{"formula": "a-Si0.6Ca0.31Zn0.09Ox", "xc": "DFT (r2SCAN)", "remark": "a learned potential made the glass", "total dielectric constant (electronic + ionic)": 7.26}
{"formula": "a-Ta0.73Ti0.27Ox", "xc": "r²SCAN+rVV10", "remark": "a learned potential made the glass", "mass density [g/cm^3]": 6.791, "elastic modulus [GPa]": 98.9, "average cation coordination number": 5.60, "mean bond distance [Å]": 1.949, "E_form [eV atom⁻¹]": -3.09}
{"formula": "amorphous silicon boron oxynitride (Si0.66B0.34O0.579N0.834)", "xc": "DFT (r2SCAN)", "remark": "a learned potential made the glass", "total dielectric constant (electronic + ionic)": 6.28}
{"formula": "a-La0.73Ta0.17Hf0.1Ox", "xc": "r²SCAN+rVV10", "remark": "a learned potential made the glass", "mass density [g/cm^3]": 7.017, "elastic modulus [GPa]": 88.9, "average cation coordination number": 6.74, "mean bond distance [Å]": 2.376, "E_form [eV atom⁻¹]": -3.65}
{"formula": "a-S0.44Te0.39Ge0.11Si0.06", "xc": "r²SCAN+rVV10", "remark": "a learned potential made the glass", "mass density [g/cm^3]": 3.967, "elastic modulus [GPa]": 17.9, "CN_avg": 2.41, "mean bond distance [Å]": 2.410, "E_form [eV atom⁻¹]": -0.148}
{"formula": "amorphous Si78B22 oxynitride with 70% N", "xc": "r²SCAN with HSE06's shift", "remark": "a learned potential made the glass", "calculated Tauc gap [eV]": 4.65, "RI at 633 nm": 1.882}
{"formula": "a-Si0.41Y0.3Al0.29Ox", "xc": "DFT (r2SCAN)", "remark": "a learned potential made the glass", "E_form [eV atom⁻¹]": -3.246}
{"formula": "a-Zn0.61Ge0.3W0.09Ox", "xc": "r²SCAN+rVV10", "remark": "a learned potential made the glass", "mass density [g/cm^3]": 5.411, "elastic modulus [GPa]": 78.9, "average cation coordination number": 4.46, "mean bond distance [Å]": 1.915, "E_form [eV atom⁻¹]": -1.75}
{"formula": "a-Te0.41Ge0.33As0.26", "xc": "r²SCAN+rVV10", "remark": "a learned potential made the glass", "mass density [g/cm^3]": 5.241, "elastic modulus [GPa]": 26.8, "CN_avg": 2.91, "mean bond distance [Å]": 2.594, "E_form [eV atom⁻¹]": 0.0708}
{"formula": "amorphous Al50Si18Y18Ta14 oxide", "xc": "DFT (r2SCAN)", "remark": "a learned potential made the glass", "calculated bandgap with tail states [eV]": 4.10}
{"formula": "Ca0.68Ti0.2Mg0.12 amorphous alloy", "xc": "DFT (r2SCAN)", "remark": "a learned potential made the glass", "mass density [g/cm^3]": 1.844, "CN_avg": 12.2, "mean bond distance [Å]": 3.660, "E_form [eV atom⁻¹]": 0.153}
{"formula": "a-Si0.69Y0.17La0.14Ox", "xc": "DFT (r2SCAN)", "remark": "a learned potential made the glass", "total dielectric constant (electronic + ionic)": 8.41}
{"formula": "a-Se0.45Ge0.2In0.2Sb0.15", "xc": "r²SCAN+rVV10", "remark": "a learned potential made the glass", "mass density [g/cm^3]": 5.447, "elastic modulus [GPa]": 32.3, "CN_avg": 3.35, "mean bond distance [Å]": 2.665, "E_form [eV atom⁻¹]": -0.261}
{"formula": "amorphous silver-germanium-tellurium-selenium (10 at.% Ag, 20 at.% Ge, 40 at.% Te and 30 at.% Se)", "xc": "r²SCAN with HSE06's shift", "remark": "a learned potential made the glass; this method failed a lab check: Tauc gap, between like materials", "calculated Tauc gap [eV]": 0.770}
{"formula": "a-TiTeOx (Ti:Te = 50:50)", "xc": "r²SCAN+rVV10", "remark": "a learned potential made the glass", "mass density [g/cm^3]": 4.739, "elastic modulus [GPa]": 63.9, "average cation coordination number": 4.71, "mean bond distance [Å]": 1.932, "E_form [eV atom⁻¹]": -2.19}
{"formula": "amorphous Zr50Ti45Ba5 oxide", "xc": "r²SCAN+rVV10", "remark": "a learned potential made the glass", "mass density [g/cm^3]": 4.797, "elastic modulus [GPa]": 110, "average cation coordination number": 6.30, "mean bond distance [Å]": 2.114, "E_form [eV atom⁻¹]": -3.49}
{"formula": "amorphous Si52B24Y24 oxide", "xc": "DFT (r2SCAN)", "remark": "a learned potential made the glass", "total dielectric constant (electronic + ionic)": 7.11}
{"formula": "amorphous aluminum silicon yttrium boron oxynitride (Al0.5Si0.28Y0.12B0.1O0.998N0.428)", "xc": "r²SCAN with HSE06's shift", "remark": "a learned potential made the glass", "calculated Tauc gap [eV]": 4.86, "RI at 633 nm": 1.780}
{"formula": "a-Pb0.5Ba0.4Bi0.1Ox", "xc": "r²SCAN with HSE06's shift", "remark": "a learned potential made the glass", "calculated Tauc gap [eV]": 2.52, "RI at 633 nm": 2.205}
{"formula": "amorphous silicon lanthanum aluminum oxynitride (Si0.42La0.36Al0.22O1.244N0.311)", "xc": "DFT (r2SCAN)", "remark": "a learned potential made the glass", "E_form [eV atom⁻¹]": -2.88}
{"formula": "Co0.64B0.17Fe0.1Ta0.09 amorphous alloy", "xc": "DFT (r2SCAN)", "remark": "a learned potential made the glass", "mass density [g/cm^3]": 9.584, "CN_avg": 12.1, "mean bond distance [Å]": 2.466, "E_form [eV atom⁻¹]": 0.00824}
{"formula": "amorphous Si85Al15 oxide", "xc": "r²SCAN with HSE06's shift", "remark": "a learned potential made the glass", "calculated Tauc gap [eV]": 7.25, "RI at 633 nm": 1.486}
{"formula": "a-Zn0.52Ge0.3Si0.18Ox", "xc": "DFT (r2SCAN)", "remark": "a learned potential made the glass", "total dielectric constant (electronic + ionic)": 9.88}
{"formula": "a-Te0.73Si0.15Ga0.12", "xc": "r²SCAN+D3", "remark": "a learned potential made the glass", "calculated band gap Eg excluding band-tail states [eV]": 1.01}